First-principles data

With PBE+D3(BJ), we obtain for MgSnO3 (space group P4mm) (on the lattice of MgGeO3) an electron effective mass of 0.25 m_e.
Calculations on SnSi4C5 (space group P3m1) with PBEsol yield an electron effective mass of 0.34 m_e.
Calculations on BN (space group P-6m2) (biaxially strained by -1.5% in the (0001) plane) with rev-vdW-DF2 yield an electron effective mass of 0.81 m_e.
Calculations on InGa2AlS6 (space group R3) with PBE yield an electron effective mass of 0.09 m_e.
Calculations on Cu2ScAlO4 (space group C2/m) with PBE yield an electron effective mass of 0.63 m_e.
Calculations on MoSeTe (space group P-3m1) (+2.4% biaxial strain in the (0001) plane, other dimensions held) with rev-vdW-DF2 (remark: doubtful) yield an electron effective mass of 0.83 m_e.
Calculations on ScAl3N4 (space group Pm-3m) with r2SCAN yield an electron effective mass of 0.41 m_e.
With LDA, we obtain for NaMgLaMoO6 (space group F-43m) an electron effective mass of 0.97 m_e.
With WC, we obtain for InScN2 (space group R3m) an electron effective mass of 0.20 m_e.
With LDA, we obtain for GaAl4P5 (space group Imm2) (uniaxial strain ε = -0.5% along [010]) (remark: doubtful) an electron effective mass of 0.32 m_e.
Calculations on TiCl4 (space group P2/c) (on the lattice of ZrCl4) with LDA (remark: doubtful) yield an electron effective mass of 5.67 m_e.
With PBEsol, we obtain for Ruddlesden-Popper Sr2SnO4 (space group I4/mmm) an electron effective mass of 0.35 m_e.
With r2SCAN, we obtain for TiSn2S5Se (space group P3m1) (remark: doubtful) an electron effective mass of 1.10 m_e.
With PBEsol, we obtain for BiSbO4 (space group P21/c) ((001)-plane biaxial strain: -4.5%, cell clamped out of plane) an electron effective mass of 0.42 m_e.
With PBEsol, we obtain for KYHf2S6 (space group Amm2) an electron effective mass of 0.49 m_e.
Calculations on MoAsF (space group R3m) (+2.25% uniaxial deformation along [1-100], cell otherwise fixed) with r2SCAN (remark: doubtful) yield an electron effective mass of 0.97 m_e.